Task: estimate the PBE+D3(BJ) result for HfSSe (#12) (remark: doubtful).
Answer: mean electron effective mass 0.43 electron masses